DFT results

1. TcPbO<sub>4</sub>F [No. 12]: r2SCAN+rVV10 Tc–O nearest-neighbor distance 1.70 Å, Pb–F nearest-neighbor distance 2.26 Å
2. CuKCl<sub>4</sub> [No. 14]: r2SCAN+rVV10 energy separation ΔE to the next valence band 0.00 eV
3. Cs<sub>2</sub>PuP<sub>2</sub>O<sub>8</sub> [No. 164]: r2SCAN+U enthalpy of formation -2.81 eV/atom
4. Rb<sub>3</sub>Cs<sub>2</sub>Cl<sub>5</sub> [No. 12]: r2SCAN+rVV10 atomic volume 37.9 Å³/atom
5. Ag<sub>5</sub>Pt<sub>6</sub> [No. 12]: DFT (r2SCAN) unscreened free-electron (Drude) plasma energy 4.44 eV, unscreened plasma energy (minimum over polarisation directions) 3.11 eV, lowest plasmon excitation energy 23.06 eV, plasmonic FOM (−Re ε/Im ε) at 633 nm 0.65, percentage of solar radiation absorbed by an opaque slab 30 %, light transmittance τ<sub>v</sub> of a 10 nm layer 24 %
6. TiZr<sub>4</sub>Hf<sub>3</sub>N<sub>8</sub> [No. 166]: DFT (r2SCAN) Ti–N nearest-neighbor distance 2.22 Å, Hf–N nearest-neighbor distance 2.23 Å, Zr–N nearest-neighbor distance 2.29 Å
7. Zn<sub>2</sub>Ag<sub>7</sub>Ba<sub>2</sub> [No. 12]: DFT (r2SCAN) Ba 5d PDOS at E<sub>F</sub> (states/eV/Ba atom) 0.95, Ag 4d PDOS at E<sub>F</sub> (states/eV/Ag atom) 0.047, Zn 3d PDOS at E<sub>F</sub> (states/eV/Zn atom) 0.007
8. Pd4ZnAl [Pnma]: DFT (r2SCAN) V<sub>zz</sub>(Zn) 3.59 ×10²¹ V/m², (V<sub>xx</sub> − V<sub>yy</sub>)/V<sub>zz</sub> at the Zn site 0.36, magnitude of C<sub>Q</sub>(Zn) 10.6 MHz, highest Zn NQR frequency 3.10 MHz, V<sub>zz</sub>(Al) 1.26 ×10²¹ V/m², (V<sub>xx</sub> − V<sub>yy</sub>)/V<sub>zz</sub> at the Al site 0.55
9. Rh<sub>3</sub>ScB<sub>2</sub> [No. 191]: DFT (r2SCAN) λ<sub>dip</sub> (reflectance) 470 nm, reflectance at the dip 41 %
10. UInCl<sub>5</sub> [No. 15]: r2SCAN+U energy separation to the next valence band of the same spin 0.06 eV
11. Na4MnPu3Se8 [R-3m]: r2SCAN+rVV10 magnetic moment per atom 1.19 μ_B/atom
12. Ga<sub>2</sub>Ca [No. 194]: DFT (r2SCAN) single-crystal elastic constant C11 128 GPa, single-crystal elastic constant C12 35.7 GPa, single-crystal elastic constant C13 29.0 GPa, single-crystal elastic constant C33 74.1 GPa, single-crystal elastic constant C44 62.8 GPa
13. GaSn2Bi [P4/mmm]: r2SCAN+rVV10 λ<sub>dip</sub> (reflectance) 570 nm, reflectance at the dip 78 %
14. NbYRa<sub>2</sub>O<sub>6</sub> [No. 225]: DFT (r2SCAN) atomic volume 15.6 Å³/atom
15. Al<sub>4</sub>Ni<sub>15</sub>Ti [No. 123]: DFT (r2SCAN) magnetic moment per atom 0.17 μ_B/atom
16. Ca<sub>2</sub>SiF<sub>8</sub> [No. 12]: r2SCAN shifted to the HSE06 gap refractive index n (λ → ∞) 1.43, electronic dielectric constant 2.04, n(589 nm) 1.43, Δn (long-wavelength limit) 0.024, Δn(589 nm) 0.025, Abbe coefficient 120